We ran HSE06 on Fe on Ga's site next to Ge on Ga's site in wurtzite GaN in P63mc (in its lowest form at each charge) (remark: not checked against measurements) and found that its formation energy relative to the unstrained crystal at -1.5% hydrostatic volume strain, defect charge 0 is 28 meV, its formation energy relative to the unstrained crystal at +1.5% hydrostatic volume strain, defect charge 0 is -28 meV, its formation energy at -2% (001) biaxial strain relative to the unstrained crystal, q = 0 is 62 meV, its formation energy at +2% (001) biaxial strain relative to the unstrained crystal, q = 0 is -85 meV, its ΔE_form (-1% strain, uniaxial stress ∥ [100], q = 0, most stable orientation) is 1 meV and its ΔE_form (+1% strain, uniaxial stress ∥ [100], q = 0, most stable orientation) is -25 meV.

When F on O's site next to Sn on Si's site in α-quartz SiO2 in P3221 (in its lowest form at each charge) is calculated with HSE06 (remark: not checked against measurements), the variation in defect formation energy with Fermi level at the top of the valence band, charge state +1, isotropic volume change of -1.5% is 21 meV, the variation in defect formation energy with Fermi level at the top of the valence band, charge state +1, isotropic volume change of +1.5% is -13 meV, the strain-induced shift in formation energy under -2% in-plane biaxial strain on (001), q = +1, EF = E_VBM is 50 meV, the strain-induced shift in formation energy under +2% in-plane biaxial strain on (001), q = +1, EF = E_VBM is -14 meV, the change in defect formation energy at -1% strain under uniaxial stress along [100] for charge state +1, most favorable orientation, Fermi level at the VBM is -48 meV and the change in defect formation energy at +1% strain under uniaxial stress along [100] for charge state +1, most favorable orientation, Fermi level at the VBM is -41 meV.

We ran HSE06 on the As_{Ge}–Bi_{Ge} center in Ge (in its lowest form at each charge) (remark: the pair may not be bound) and found that its variation in defect formation energy with Fermi level at the top of the valence band, charge state +2, isotropic volume change of -1.5% is 140 meV, its variation in defect formation energy with Fermi level at the top of the valence band, charge state +2, isotropic volume change of +1.5% is -135 meV, its formation energy relative to the unstrained crystal at -2% biaxial strain in the (001) plane, most stable orientation, defect charge +2, Fermi energy at the valence band edge is 439 meV, its formation energy relative to the unstrained crystal at +2% biaxial strain in the (001) plane, most stable orientation, defect charge +2, Fermi energy at the valence band edge is 116 meV, its change in defect formation energy at -1% strain under uniaxial stress along [110] for charge state +2, most favorable orientation, Fermi level at the VBM is 192 meV and its change in defect formation energy at +1% strain under uniaxial stress along [110] for charge state +2, most favorable orientation, Fermi level at the VBM is 26 meV.

We ran HSE06 on Zn on Al's site next to Zn on Al's site in wurtzite AlN in P63mc (in its lowest form at each charge) (remark: the spin is unsure; not checked against measurements) and found that its variation in defect formation energy with Fermi level at the top of the valence band, charge state +1, isotropic volume change of -1.5% is 160 meV, its variation in defect formation energy with Fermi level at the top of the valence band, charge state +1, isotropic volume change of +1.5% is -162 meV, its strain-induced shift in formation energy under -2% in-plane biaxial strain on (001), q = +1, EF = E_VBM is 272 meV, its strain-induced shift in formation energy under +2% in-plane biaxial strain on (001), q = +1, EF = E_VBM is -279 meV, its change in defect formation energy at -1% strain under uniaxial stress along [100] for charge state +1, most favorable orientation, Fermi level at the VBM is -13 meV and its change in defect formation energy at +1% strain under uniaxial stress along [100] for charge state +1, most favorable orientation, Fermi level at the VBM is -77 meV.

We ran HSE06 on interstitial Rh in alpha-Al2O3 in R-3c (in its lowest form at each charge) (remark: the supercell may bias an open shell's anisotropy; not checked against measurements) and found that its variation in defect formation energy with Fermi level at the top of the valence band, charge state +1, isotropic volume change of -1.5% is 413 meV, its variation in defect formation energy with Fermi level at the top of the valence band, charge state +1, isotropic volume change of +1.5% is -399 meV, its strain-induced shift in formation energy under -2% in-plane biaxial strain on (001), q = +1, EF = E_VBM is 750 meV, its strain-induced shift in formation energy under +2% in-plane biaxial strain on (001), q = +1, EF = E_VBM is -536 meV, its change in defect formation energy at -1% strain under uniaxial stress along [100] for charge state +1, most favorable orientation, Fermi level at the VBM is 132 meV and its change in defect formation energy at +1% strain under uniaxial stress along [100] for charge state +1, most favorable orientation, Fermi level at the VBM is -96 meV.

We ran HSE06 on the Be_{Ga}–V_{As} center in GaAs (in its lowest form at each charge) and found that its variation in defect formation energy with Fermi level at the top of the valence band, charge state +2, isotropic volume change of -1.5% is 70 meV, its variation in defect formation energy with Fermi level at the top of the valence band, charge state +2, isotropic volume change of +1.5% is -76 meV, its formation energy relative to the unstrained crystal at -2% biaxial strain in the (001) plane, most stable orientation, defect charge +2, Fermi energy at the valence band edge is 228 meV, its formation energy relative to the unstrained crystal at +2% biaxial strain in the (001) plane, most stable orientation, defect charge +2, Fermi energy at the valence band edge is 125 meV, its change in defect formation energy at -1% strain under uniaxial stress along [110] for charge state +2, most favorable orientation, Fermi level at the VBM is 136 meV and its change in defect formation energy at +1% strain under uniaxial stress along [110] for charge state +2, most favorable orientation, Fermi level at the VBM is 30 meV.

We ran HSE06 on the B_{Si}–Mg_{Si} center in 4H-SiC (in its lowest form at each charge) (remark: not checked against measurements) and found that its variation in defect formation energy with Fermi level at the top of the valence band, charge state -2, isotropic volume change of -1.5% is 28 meV, its variation in defect formation energy with Fermi level at the top of the valence band, charge state -2, isotropic volume change of +1.5% is -33 meV, its strain-induced shift in formation energy under -2% in-plane biaxial strain on (001), q = -2, EF = E_VBM is -149 meV, its strain-induced shift in formation energy under +2% in-plane biaxial strain on (001), q = -2, EF = E_VBM is -289 meV, its change in defect formation energy at -1% strain under uniaxial stress along [100] for charge state -2, most favorable orientation, Fermi level at the VBM is -140 meV and its change in defect formation energy at +1% strain under uniaxial stress along [100] for charge state -2, most favorable orientation, Fermi level at the VBM is -103 meV.

We ran HSE06 on the Si_{Ge}–V_{O} center in tetragonal GeO2 (in its lowest form at each charge) (remark: not checked against measurements) and found that its formation energy relative to the unstrained crystal at -1.5% hydrostatic volume strain, defect charge 0 is -26 meV, its formation energy relative to the unstrained crystal at +1.5% hydrostatic volume strain, defect charge 0 is 9 meV, its formation energy at -2% (001) biaxial strain relative to the unstrained crystal, q = 0 is 208 meV, its formation energy at +2% (001) biaxial strain relative to the unstrained crystal, q = 0 is -300 meV, its strain-induced shift in formation energy for charge state q = 0, uniaxial stress along [100], ε = -1% is 34 meV and its strain-induced shift in formation energy for charge state q = 0, uniaxial stress along [100], ε = +1% is -38 meV.

When the N_{O}–W_{In} center in bixbyite In2O3 (in its lowest form at each charge) is calculated with HSE06 (remark: the pair may not be bound; not checked against measurements), the variation in defect formation energy with Fermi level at the top of the valence band, charge state +4, isotropic volume change of -1.5% is 138 meV, the variation in defect formation energy with Fermi level at the top of the valence band, charge state +4, isotropic volume change of +1.5% is -141 meV, the formation energy relative to the unstrained crystal at -2% biaxial strain in the (001) plane, most stable orientation, defect charge +4, Fermi energy at the valence band edge is 239 meV, the formation energy relative to the unstrained crystal at +2% biaxial strain in the (001) plane, most stable orientation, defect charge +4, Fermi energy at the valence band edge is -181 meV, the change in defect formation energy at -1% strain under uniaxial stress along [110] for charge state +4, most favorable orientation, Fermi level at the VBM is 6 meV and the change in defect formation energy at +1% strain under uniaxial stress along [110] for charge state +4, most favorable orientation, Fermi level at the VBM is -52 meV.